Computed values

* wurtzite-type AlN with gallium substituted on 8.33% and gadolinium on 8.33% of the cation sites, fully relaxed Al40Ga4Gd4N48 supercell, one special quasi-random structure: r2SCAN+rVV10 (remark: this method missed its lab check) ordinary component of the high-frequency dielectric tensor, E ⊥ c 4.65, electronic contribution-only relative permittivity ε∞,33, 3 ∥ c 4.77
* wurtzite-type GaN with calcium substituted on 16.7% and hafnium on 16.7% of the cation sites, fully relaxed Ga32Ca8Hf8N48 supercell, one special quasi-random structure: LDA (remark: the same calculation in r2SCAN+rVV10 missed its lab check) ordinary component of the high-frequency dielectric tensor, E ⊥ c 6.24, electronic contribution-only relative permittivity ε∞,33, 3 ∥ c 6.38
* GaN (wurtzite), La content 33.3% of cation sites, (0001) film, -2% biaxial strain, one Ga32La16N48 SQS: PBEsol (remark: the same calculation in r2SCAN+rVV10 missed its lab check) ordinary component of the high-frequency dielectric tensor, E ⊥ c 7.61, electronic contribution-only relative permittivity ε∞,33, 3 ∥ c 7.72
* AlN (wurtzite), B content 12.5% of cation sites, fully relaxed Al42B6N48 supercell, one special quasi-random structure: LDA (remark: the same calculation in r2SCAN+rVV10 missed its lab check) ordinary component of the high-frequency dielectric tensor, E ⊥ c 4.56, electronic contribution-only relative permittivity ε∞,33, 3 ∥ c 4.77
* AlN (wurtzite), Lu content 16.7% of cation sites, (0001) film, +2% biaxial strain, one Al40Lu8N48 SQS: r2SCAN+rVV10 (remark: this method missed its lab check) ordinary component of the high-frequency dielectric tensor, E ⊥ c 4.67, electronic contribution-only relative permittivity ε∞,33, 3 ∥ c 4.84
* wurtzite Al0.75Sc0.25N co-doped with Ti on 8.33% of cation sites and C on 8.33% of anion sites, fully relaxed Al32Sc12Ti4C4N44 supercell, one special quasi-random structure: HSE06 (remark: the same calculation in r2SCAN+rVV10 missed its lab check) ordinary component of the high-frequency dielectric tensor, E ⊥ c 5.09, electronic contribution-only relative permittivity ε∞,33, 3 ∥ c 5.47
* wurtzite-type AlN with lithium substituted on 2.08% and silicon on 4.17% of the cation sites, fully relaxed Al45Si2LiN48 supercell, one special quasi-random structure: PBEsol (remark: the same calculation in r2SCAN+rVV10 missed its lab check) ordinary component of the high-frequency dielectric tensor, E ⊥ c 4.56, electronic contribution-only relative permittivity ε∞,33, 3 ∥ c 4.79
* wurtzite-type ZnO with sodium substituted on 8.33% and yttrium on 8.33% of the cation sites, fully relaxed Zn40Na4Y4O48 supercell, one special quasi-random structure: r2SCAN+rVV10 (remark: this method missed its lab check) ordinary component of the high-frequency dielectric tensor, E ⊥ c 4.14, electronic contribution-only relative permittivity ε∞,33, 3 ∥ c 4.16
* wurtzite-type GaN with zinc substituted on 4.17% and zirconium on 4.17% of the cation sites, fully relaxed Ga44Zn2Zr2N48 supercell, one special quasi-random structure: HSE06 (remark: the same calculation in r2SCAN+rVV10 missed its lab check) ordinary component of the high-frequency dielectric tensor, E ⊥ c 5.21, electronic contribution-only relative permittivity ε∞,33, 3 ∥ c 5.37
* wurtzite Al0.75Sc0.25N with Gd on 8.33% of the cation sites, stress-free, one quasi-random Al32Sc12Gd4N48 cell: HSE06 (remark: the same calculation in r2SCAN+rVV10 missed its lab check) ordinary component of the high-frequency dielectric tensor, E ⊥ c 4.85, electronic contribution-only relative permittivity ε∞,33, 3 ∥ c 5.02
* wz-AlN:B (25 at.% of cations) with B in unbroken [0001] columns, no external stress, supercell composition Al36B12N48: PBEsol (remark: the same calculation in r2SCAN+rVV10 missed its lab check) ordinary component of the high-frequency dielectric tensor, E ⊥ c 4.74, electronic contribution-only relative permittivity ε∞,33, 3 ∥ c 4.93
* wurtzite Ga0.75Sc0.25N with B on 12.5% of the cation sites, stress-free, one quasi-random Ga30Sc12B6N48 cell: r2SCAN (remark: the same calculation in r2SCAN+rVV10 missed its lab check) ordinary component of the high-frequency dielectric tensor, E ⊥ c 5.78, electronic contribution-only relative permittivity ε∞,33, 3 ∥ c 5.91